[transition-state theory on r2SCAN+rVV10 with PBEsol's prefactor] single Mn adatom on the Pd(100) surface (remark: this method missed its lab check on barriers; the slab's magnetism may be an artefact; the prefactor is assumed, and may be tenfold off): rate per path of the adatom exchange mechanism with a surface-layer atom at 25 °C = 0.0041 s⁻¹, rate per path of the adatom exchange mechanism with a surface-layer atom at 100 °C = 4.1 s⁻¹, rate per path of the adatom exchange mechanism with a surface-layer atom at 250 °C = 11000 s⁻¹, rate per path of the adatom exchange mechanism with a surface-layer atom at 400 °C = 890000 s⁻¹
[transition-state theory on PBEsol] single Ni adatom on the Rh(110) surface (remark: the same calculation in r2SCAN+rVV10 missed its lab check on barriers; a lower route may have been missed; the prefactor is assumed, and may be tenfold off): rate per path of the adatom exchange mechanism with a surface-layer atom at 25 °C = 4.5e-05 s⁻¹, rate per path of the adatom exchange mechanism with a surface-layer atom at 100 °C = 0.10 s⁻¹, rate per path of the adatom exchange mechanism with a surface-layer atom at 250 °C = 660 s⁻¹, rate per path of the adatom exchange mechanism with a surface-layer atom at 400 °C = 86000 s⁻¹
[transition-state theory on PBEsol] isolated Ir adatom on Al(111) under 3% biaxial compressive strain (remark: not checked against measurements; the prefactor is assumed, and may be tenfold off): rate per path of the adatom exchange mechanism with a surface-layer atom at 25 °C = 9700 s⁻¹, rate per path of the adatom exchange mechanism with a surface-layer atom at 100 °C = 710000 s⁻¹, rate per path of the adatom exchange mechanism with a surface-layer atom at 250 °C = 1e+08 s⁻¹, rate per path of the adatom exchange mechanism with a surface-layer atom at 400 °C = 1.8e+09 s⁻¹
[transition-state theory on r2SCAN+rVV10] single Zr adatom on the Au(111) surface (remark: this method missed its lab check on barriers; the adatom is metastable, as it's lower once it enters or rearranges the surface; the prefactor is assumed, and may be tenfold off): rate per path of the adatom exchange mechanism with a surface-layer atom at 25 °C = 1.5e+08 s⁻¹, rate per path of the adatom exchange mechanism with a surface-layer atom at 100 °C = 1.2e+09 s⁻¹, rate per path of the adatom exchange mechanism with a surface-layer atom at 250 °C = 1.2e+10 s⁻¹, rate per path of the adatom exchange mechanism with a surface-layer atom at 400 °C = 4.4e+10 s⁻¹
[transition-state theory on RPBE] single Pt adatom on the Mg(0001) surface (remark: the same calculation in r2SCAN+rVV10 missed its lab check on barriers; the adatom is metastable, as it's lower once it enters or rearranges the surface; the prefactor is assumed, and may be tenfold off): rate per path of the adatom exchange mechanism with a surface-layer atom at 25 °C = 2.9e+08 s⁻¹, rate per path of the adatom exchange mechanism with a surface-layer atom at 100 °C = 2.7e+09 s⁻¹, rate per path of the adatom exchange mechanism with a surface-layer atom at 250 °C = 3.7e+10 s⁻¹, rate per path of the adatom exchange mechanism with a surface-layer atom at 400 °C = 1.7e+11 s⁻¹
[transition-state theory on r2SCAN+rVV10] a single Ni adatom on Cu(110) under 3% of biaxial compression (remark: not checked against measurements; the prefactor is assumed, and may be tenfold off): rate per path of the adatom exchange mechanism with a surface-layer atom at 25 °C = 2.6e+09 s⁻¹, rate per path of the adatom exchange mechanism with a surface-layer atom at 100 °C = 1.2e+10 s⁻¹, rate per path of the adatom exchange mechanism with a surface-layer atom at 250 °C = 7e+10 s⁻¹, rate per path of the adatom exchange mechanism with a surface-layer atom at 400 °C = 1.9e+11 s⁻¹
[transition-state theory on r2SCAN+rVV10] single Au adatom on the Ag(100) surface (remark: this method missed its lab check on barriers; the prefactor is assumed, and may be tenfold off): rate per path of the adatom exchange mechanism with a surface-layer atom at 25 °C = 170 s⁻¹, rate per path of the adatom exchange mechanism with a surface-layer atom at 100 °C = 18000 s⁻¹, rate per path of the adatom exchange mechanism with a surface-layer atom at 250 °C = 3.7e+06 s⁻¹, rate per path of the adatom exchange mechanism with a surface-layer atom at 400 °C = 7.1e+07 s⁻¹
[transition-state theory on PBEsol] single Mo adatom on Ru(1 ML, pseudomorphic)/W(110) (remark: not checked against measurements; a lower route may have been missed; the clean slab's structure differs between functionals; the added element's arrangement is assumed; the prefactor is assumed, and may be tenfold off): rate per path of the adatom exchange mechanism with a surface-layer atom at 25 °C = 1.4 s⁻¹, rate per path of the adatom exchange mechanism with a surface-layer atom at 100 °C = 450 s⁻¹, rate per path of the adatom exchange mechanism with a surface-layer atom at 250 °C = 320000 s⁻¹, rate per path of the adatom exchange mechanism with a surface-layer atom at 400 °C = 1.2e+07 s⁻¹